Calculated properties

r2SCAN gives MnNi3 (Pmmm) a resistivity times mean free path along worst axis of 11.7 ×10⁻¹⁶ Ω m² and a spin polarisation of current of 58 %.
r2SCAN gives SrNiGa3 (#63) a resistivity times mean free path along worst axis of 22.4 ×10⁻¹⁶ Ω m².